Q: What does PBEsol give for MnNi₂Zn (110) (Fm-3m) (6.0-Å-thick slab)?
A: The WF is 4.74 eV.